Computed values

When the elementary step CH₂CHCHCH₂* + O* → CH₂CHCHCH* + OH* on Rh(100) is calculated with r2SCAN+rVV10//rev-vdW-DF2 (remark: the same calculation in rev-vdW-DF2 missed its lab check), the activation barrier from the separately adsorbed reactants is 1.17 eV.
When the reaction MoCl4* + Al* → MoCl3* + AlCl* on Mo(321) precovered with 5.4 Al per nm² (1.11 nm² cell) is calculated with r2SCAN+rVV10//rev-vdW-DF2 (remark: the same calculation in rev-vdW-DF2 missed its lab check on clean surfaces' barriers; it may split as it lands; only an estimate, as no saddle converged), the activation barrier from the separately adsorbed reactants is 0.74 eV.
We ran rev-vdW-DF2 on the surface step cod* + O* → cyclo[CH₂CH₂CHCHCH₂CHCHCH]* + OH* on Ir(100) (cod: 1,5-cyclooctadiene) (remark: this method missed its lab check) and found that its activation barrier from the separately adsorbed reactants is 0.99 eV.